{"formula": "a-Si31.7Al4.7O49.6N14", "xc": "r2SCAN+rVV10", "remark": "a learned potential made the glass; this method failed its lab check; its conductivities tend to be low", "harmonic Allen-Feldman heat conductivity at 300 K [W/(m K)]": 0.997, "α(300 K) [mm²/s]": 0.543}
{"formula": "amorphous boron-carbon (34 at.% B and 66 at.% C, mass density 2.006 g cm⁻³)", "xc": "r2SCAN+rVV10", "remark": "a learned potential made the glass; this method failed its lab check; its conductivities tend to be low", "thermal conductivity at 100 K from Allen-Feldman theory [W/(m K)]": 0.442, "thermal conductivity at 150 K from Allen-Feldman theory [W/(m K)]": 0.787, "thermal conductivity at 200 K from Allen-Feldman theory [W/(m K)]": 1.12, "thermal conductivity at 250 K from Allen-Feldman theory [W/(m K)]": 1.41, "thermal conductivity at 400 K from Allen-Feldman theory [W/(m K)]": 1.99, "thermal conductivity at 500 K from Allen-Feldman theory [W/(m K)]": 2.21}
{"formula": "amorphous gallium-arsenic-sulfur (23 at.% Ga, 37 at.% As and 40 at.% S)", "xc": "r2SCAN+rVV10", "remark": "a learned potential made the glass; its conductivities tend to be high", "Cahill–Pohl κ_min at 300 K [W/(m K)]": 0.45, "Cahill-Pohl minimum thermal conductivity at high temperature [W/(m K)]": 0.47, "longitudinal acoustic velocity [km s⁻¹]": 3.35, "transverse acoustic velocity [km s⁻¹]": 1.86}
{"formula": "a-Zr20.9Ta6.6La5.6O66.8", "xc": "r2SCAN+rVV10", "remark": "a learned potential made the glass", "Cahill–Pohl κ_min at 300 K [W/(m K)]": 0.94, "Cahill-Pohl minimum thermal conductivity at high temperature [W/(m K)]": 1.1, "longitudinal acoustic velocity [km s⁻¹]": 5.20, "transverse acoustic velocity [km s⁻¹]": 2.70}